Formula & Symmetry & Theory & Result & expt. \\
\hline
Ba-Hf-Al compound BaHf$_{2}$Al$_{20}$ & Fd$\bar{3}$m & r2SCAN & density 4.08 g/cm³; energy above competing phases 86 meV/atom; cohesive energy 3.89 eV/atom; states at Fermi level 0.27 per eV per atom & - \\
Na$_{6}$Mg(SO$_{4}$)$_{4}$ & C2 & r2SCAN+rVV10 & density 2.79 g/cm³; energy above competing phases 31 meV/atom; cohesive energy 4.47 eV/atom & Na6Mg(SO4)4 (vanthoffite, P21/c): density 2.673 g/cm³ (X-ray density) \\
Th-Bi compound ThBi & P4/nmm & optB86b-vdW & density 11.00 g/cm³; energy above competing phases 55 meV/atom; states at Fermi level 0.76 per eV per atom & - \\
tin vanadium sulfide SnV$_{16}$S$_{24}$ & P$\bar{1}$ & PBEsol & density 4.34 g/cm³; energy above competing phases 56 meV/atom; states at Fermi level 0.59 per eV per atom & - \\
manganese aluminum carbide Mn$_{2}$AlC & P6$_{3}$/mmc & r2SCAN & density 5.47 g/cm³; energy above competing phases -6 meV/atom; cohesive energy 4.62 eV/atom; states at Fermi level 0.33 per eV per atom & - \\
BaCdSiTe4 & Ama2 & r2SCAN+rVV10 & density 5.21 g/cm³; energy above competing phases 88 meV/atom; cohesive energy 3.36 eV/atom & - \\
scandium niobium aluminum carbide Sc$_{2}$NbAlC$_{2}$ & P6$_{3}$/mmc & r2SCAN & density 4.33 g/cm³; energy above competing phases 30 meV/atom; cohesive energy 6.22 eV/atom; states at Fermi level 0.37 per eV per atom & - \\
Pd2Al2Ge & P-3m1 & r2SCAN & density 6.93 g/cm³; energy above competing phases 172 meV/atom; cohesive energy 4.42 eV/atom; states at Fermi level 0.35 per eV per atom & - \\
HgScAlSiO$_{6}$ & C2 & r2SCAN & density 5.45 g/cm³; cohesive energy 5.74 eV/atom & - \\
Be4BPS4 & Pmn21 & r2SCAN & density 2.47 g/cm³; energy above competing phases 76 meV/atom; cohesive energy 4.66 eV/atom & - \\
Y-Co-Al compound YCoAl & Pnma & r2SCAN & density 5.39 g/cm³; energy above competing phases 39 meV/atom; cohesive energy 4.49 eV/atom; states at Fermi level 0.42 per eV per atom & - \\
CsAs$_{2}$S$_{3}$ & Imm2 & r2SCAN+rVV10 & density 3.31 g/cm³; energy above competing phases 29 meV/atom; cohesive energy 3.27 eV/atom & - \\